DFT results

ordered Cd0.25Hg0.25Zn0.5S in P3m1, #156, +2.4% biaxial strain in the (0001) plane | DFT (PBEsol) | unit-cell parameter a: 4.039 Å | cell length c: 12.88 Å